DFT results

Ca2Rh3PtSn4 in P-4m2 / DFT (r2SCAN) / formation energy -0.67 eV/atom
Cu2Ti3Sb(PO4)6 in R3 / r²SCAN+U / formation energy -2.44 eV/atom
La$_4$ZnGa$_3$ in I4/mmm, #139 / DFT (r2SCAN) / formation energy -0.55 eV/atom
Sr$_6$Sb$_2$ON in Fm$\bar{3}$m, #225 / r²SCAN+rVV10 / formation energy -1.50 eV/atom
Pt9AgSn2 in P4/mmm / DFT (r2SCAN) / formation energy -0.24 eV/atom
ZrV$_6$Sn$_4$ in R$\bar{3}$m, #166 / DFT (r2SCAN) / formation energy -0.21 eV/atom
TbWO$_4$Br in P$\bar{1}$, #2 / DFT (r2SCAN) / formation energy -2.75 eV/atom
K2AgI3 in Pnma / r²SCAN+rVV10 / formation energy -1.22 eV/atom
Sr$_6$MgAl$_2$ in Immm, #71 / DFT (r2SCAN) / formation energy -0.09 eV/atom
BiRhTiO$_6$ in P312, #149 / DFT (r2SCAN) / formation energy -1.73 eV/atom
YRhAl$_4$Ge$_2$ in R$\bar{3}$m, #166 / DFT (r2SCAN) / formation energy -0.67 eV/atom
C13H12AgN3S2 in P-1, no. 2 / r²SCAN+rVV10 / formation energy 0.03 eV/atom
TaNb$_8$ in I4/mmm, #139 / DFT (r2SCAN) / formation energy 0.00 eV/atom
K$_2$HgSe in Fm$\bar{3}$m, #225 / r²SCAN+rVV10 / formation energy -0.93 eV/atom
Ba2Ag3Ga5 in Ibam / DFT (r2SCAN) / formation energy -0.36 eV/atom
CdC$_4$O$_4$·2H$_2$O in P2$_1$/c, #14 / r²SCAN+rVV10 / formation energy -0.87 eV/atom